Computed values

CdSiF₆ in R3̄, no. 148
functional: DFT (PBEsol)
polycrystalline shear modulus in the Voigt-Reuss-Hill approximation: 21.94 GPa
E_VRH: 50.52 GPa
C11: 48.23 GPa
C12: -5.38 GPa
C13: 21.89 GPa